First-principles data

RbMgBO3 in P63/mmc, neutral Mg vacancy, 36-atom cell by DFT (LDA) (remark: doubtful: the moment doesn't fit the electron count, so bands are partly filled on this k-mesh) → net spin moment of the cell 1.792 μB, largest spin moment on one atom 0.081 μB
tetragonal WSi2 in I4/mmm, (110) surface, 9.1 Å film by DFT-PBEsol → work function 4.42 eV; vs measured: WSi2 (I4/mmm): work function = 4.7 eV (approximate mid-value of reported values)
cubic ThB12 (001) surface in Fm-3m, 11.3 Å film by DFT-r2SCAN (remark: doubtful: the average over energy may be far from the value at the Fermi level itself, and can even change the other way) → density of states within about 0.2 eV of the Fermi level 0.275 states/eV per atom
orthorhombic HfTi4N5 (001) surface in Immm, 7.6 Å film by DFT-PBE → mean distance to the nearest neighbour 2.036 Å, distance between the film's outermost nuclei 6.077 Å, shortest distance between two atoms 1.998 Å
rhombohedral Li2TaNbO6 (11-20) surface in R-3, 7.7 Å film by DFT-r2SCAN → surface energy 1.30 J/m2
W2Mo in P-3m1, (10-10) surface, 11.5 Å film by DFT (LDA) → work function 4.58 eV
tetragonal Al2PAs in P-4m2 by DFT-PBEsol → lattice constant a 3.941 Å, lattice constant c 5.570 Å
AlB2-type YB2 in P6/mmm, neutral C_i center, under -1% of biaxial strain in the (0001) plane, 36-atom cell, Y-rich by DFT-r2SCAN (remark: doubtful: it includes the strain energy of another functional's geometry) → formation energy 1.00 eV
rhombohedral Mn2SbPSe6 in R3, 2D sheet, 1 layer by DFT-PBEsol → density of states within about 0.2 eV of the Fermi level 0.325 states/eV per atom, spin polarisation near the Fermi level 99.77 %, largest spin moment on one atom 3.977 μB
monoclinic AuCu3Sn4 in C2/m by DFT-PBE → lattice constant a 12.75 Å, lattice constant b 4.268 Å, lattice constant c 7.364 Å, density 8.747 g/cm³, mean distance to the nearest neighbour 2.639 Å, β of the conventional cell 125.2 °
D022 NbAl3 in I4/mmm by revTPSS → density of states within about 0.4 eV of the Fermi level 0.151 states/eV per atom
monoclinic ZrMoSe2Te2 in Pm, 2D sheet, 1 layer by DFT (LDA) (remark: doubtful: it includes the strain energy of another functional's geometry) → formation energy -0.63 eV/atom
orthorhombic MnFe2Co in Cmmm by MEAM (force field) → shear modulus (Hill average) 70.10 GPa, Young's modulus (Hill average) 186.0 GPa, Poisson's ratio (Hill average) 0.326, longitudinal speed of sound in a polycrystal 5.829 km/s, transverse speed of sound in a polycrystal 2.959 km/s, elastic Debye temperature 435.0 K
trigonal YHfZr2 in P3m1, neutral Zr_Y center (site 1 of 3), 48-atom cell by DFT-PBE → mean outward shift of the defect site's first shell of neighbours -0.038 Å, largest shift of a host atom 0.079 Å
PtNiSi2, slab cut parallel to the (110) plane, about 9 Å thick by DFT-PBEsol → work function 4.91 eV
orthorhombic Sc3RuC4 (100) surface in Immm, 4.9 Å film by r2SCAN+D3(BJ)-ATM (remark: doubtful: it includes the strain energy of another functional's geometry) → surface energy 2.57 J/m2
monoclinic Sc2In2AlN5 in C2/m, neutral v_In center, 30-atom cell, from the pure elements by DFT-PBEsol (remark: doubtful) → formation energy 4.37 eV
InGa2Sb3 in P3m1, Te substituting for Sb (next to 3 Ga and 1 In), 1 in 12 by DFT-PBEsol (remark: doubtful: it includes the strain energy of another functional's geometry) → substitution energy 0.05 eV
rhombohedral Zn2HfSnO6 in R3 by DFT-r2SCAN → lattice constant a 5.276 Å, lattice constant c 14.19 Å
trigonal CrFeSb2 (10-10) surface in P-3m1, 10.2 Å film by DFT-PBEsol → mean distance to the nearest neighbour 2.563 Å, distance between the film's outermost nuclei 9.060 Å, shortest distance between two atoms 2.527 Å
2H-ScCuO2 (11-20) surface, 4.8 Å film by DFT-r2SCAN → electron affinity 1.89 eV
TiSnS4, Cl_S center (next to 1 Sn and 2 Ti) in a sheet, under -3% of biaxial strain in its plane, 1 in 24 by DFT-PBE → lattice constant a 3.446 Å, lattice constant b 6.117 Å, height between the outermost atoms 3.024 Å, mean distance from the doped site to its 3 nearest neighbours 2.669 Å, change in area per atom 0.000 %
orthorhombic TaSi2 (001) surface in Fddd, 6.5 Å film by DFT-PBE → surface energy 2.28 J/m2
ScInAl2N4 in Imma, (110) surface, 10.8 Å film by DFT-PBE (remark: doubtful: it includes the strain energy of another functional's geometry) → surface energy 0.93 J/m2
geikielite (MgTiO3), (11-20) surface, 7.6 Å film by DFT-PBEsol → mean distance to the nearest neighbour 1.879 Å, distance between the film's outermost nuclei 6.906 Å, shortest distance between two atoms 1.742 Å
hexagonal WMoS2Te2 in P-6m2, neutral Cu_i center, 24-atom cell, from the pure elements by rev-vdW-DF2 → formation energy 1.53 eV
orthorhombic CuAl2 in Cmmm by PET-OMAD-S (machine-learned potential) → formation energy -0.07 eV/atom; vs measured: CuAl2 (I4/mcm): formation enthalpy = -9.75 kcal/mol (298 K)
orthorhombic Ba2SrHf2TiO9 in Cmmm by PBE+U → calculated band gap 2.87 eV
trigonal K3Ta2NbO9 in P-3m1, neutral v_Ta center, 30-atom cell by B3LYP → calculated widest gap near the Fermi level 0.998 eV, calculated gap between filled and empty levels 0.000 eV, net spin moment of the cell 5 μB, largest spin moment on one atom 0.887 μB
ZrTiS2 in P4mm, (110) surface, 4.9 Å film by DFT-PBEsol → work function 3.44 eV
Hf2SiGeO8 in P-4m2 by DFT-PBE → volume 24.5 Å³/atom
Ge4H, sheet by DFT-HSE06 → electron affinity 3.85 eV